Simulation summary

Formula & Space group & Method & Remark & Result \\
\hline
LaRhGeSi & Cmcm & PBEsol & - & thermal pressure coefficient at room temperature (PBEsol) 3.04 MPa/K \\
HoOI & P4/nmm & HSE06 & 4f levels left out & calculated minimum direct band gap 4.69 eV \\
KSnGeH & P3m1 & G0W0 with spin-orbit coupling & - & calculated bandgap energy 1.06 eV \\
NbP4 & C2/c & r²SCAN & - & formation energy per atom -0.42 eV/atom \\
CsTlSb$_2$O$_4$ & C2 & r2SCAN+rVV10 & - & mean atomic volume 22.3 Å³/atom \\
Tl$_3$BaInI$_6$ & R3c & r2SCAN+rVV10 & - & mass per unit volume 5.76 g/cc; energy above the lowest-energy combination of other phases 86 meV per atom; atomisation energy per atom 2.85 eV/atom \\
RaAc2Te3S3 & Pmmn & rev-vdW-DF2 & - & formation energy per atom -1.71 eV/atom \\
SnICl & P2$_1$/m & r2SCAN+rVV10 & without LO-TO splitting & highest-frequency Γ mode without LO–TO splitting 243 cm^-1 \\